First-principles data

Calculations on Mn2MoCl7 (C2) with r2SCAN+rVV10 (remark: the magnetic order is undecided) yield a largest atomic moment of 4.41 μB, a magnetisation of 0.00 T and a lead of parallel spins over the best other order of -33.1 meV per magnetic atom.